DFT results

monoclinic GeSi₂ (Cm), uniaxially strained by -0.8% along [010] by GFN1-xTB (tight binding) (remark: doubtful: the gap is so narrow that the bands may be crossed or inverted) -> calculated VBM–CBM gap 0.13 eV
orthorhombic TaSiCSn (Pmm2), external pressure of 2.5 GPa by DFT (PBEsol) -> near-Fermi-level density of states (DOS, window half-width ≈ 0.2 eV) 0.536 states/eV per atom, mean Fermi speed 3.900 10⁵ m/s
VSe₂, two-dimensional (2D) nanosheet by HSEsol -> ionization energy 6.27 eV
tetragonal Na₆O₂BrI (P4/mmm) by DFT (PBE) -> atomic volume 20.4 A^3/atom
tetragonal Pb₂BiTaO₆ (P4/mmm) by DFT (r2SCAN) -> atomic volume 15.3 A^3/atom
monoclinic Pt₃NiGe₂Si₂ (Pm) by SevenNet-0 (machine-learned potential) -> lowest Γ-point phonon frequency excluding acoustic modes (imaginary reported as negative) 35.47 cm-1
HfSiO4 (C2221), on the lattice of GeSiO4 by DFT (PBEsol) -> me* 0.54 m_e
NaBaNbBiO6 (F-43m) by revPBE -> near-Fermi-level density of states (DOS, window half-width ≈ 0.2 eV) 0.178 states/eV per atom
cubic AlP (Pa3̄) by r2SCAN+D3(BJ) -> bulk modulus 91 GPa [experiment: AlP (F-43m): bulk modulus = 95 GPa]
rhombohedral Cd₅STe₄ (R3m) by DFT (PBE) -> atomic volume 34.3 A^3/atom
monoclinic Pt₄SSe₄Te₃ (Cm), (001) in-plane biaxial strain of +2.4% by r2SCAN+D3(BJ) -> near-Fermi-level density of states (DOS, window half-width ≈ 0.4 eV) 0.242 states/eV per atom, strain-induced change in total energy 8.432 meV per atom, average in-plane stress (tensile positive) 2.488 GPa
orthorhombic HfZr₃O₈ (Amm2) by DFT (PBE) (remark: doubtful: it includes the strain energy of another functional's geometry) -> formation energy from the elements -3.44 eV atom⁻¹